Task: estimate the DFT-HSE06 result for Pb2ThO4 [I4/mmm, #139].
Answer: calculated minimum direct band gap 3.02 eV